We ran r2SCAN on r2SCAN+rVV10 geometries on intact adsorbed aniline on dried a-SiO<sub>2</sub> with strained, exposed Si atoms and 1.4 free OH groups per nm² (adsorbed at an areal density of 0.69/nm²) (remark: one small patch, and a learned potential made the glass; the surface is metastable, as it has a lower form) and found that its ΔVL on adsorption with respect to the adsorbate-free substrate is -0.96 eV.